Calculated properties

## Cd1 Fr1 Li1 Se1 Te1 (C2221)
HSE06 results
calculated band gap: 2.32 eV

## Cu1 Pd2 Sn2 (C2/m)
r²SCAN results
calculated band gap: 0.00 eV

## Ge1 Si2 (I41/amd), at 1.5 GPa
TPSSh results
calculated band gap: 1.00 eV

## IrRhPt10 (C2/m)
HSE06 results
calculated band gap: 0.00 eV

## Au1 Co1 Mn1 Pt1 (Pmmm)
HSEsol results
remark: not the ground state
calculated band gap: 0.00 eV

## Hf1 S6 Se4 Sn4 (P3m1), -0.75% biaxial strain in the (0001) plane
HSE06+D3(BJ) results
calculated band gap: 0.90 eV

## As2 Ba1 Ru1 Ta1 (I-4m2)
PBEsol+DMFT results
calculated band gap: 0.00 eV

## ordered PbGe0.5Si4.5 (P3m1)
HSE06 results
calculated band gap: 0.00 eV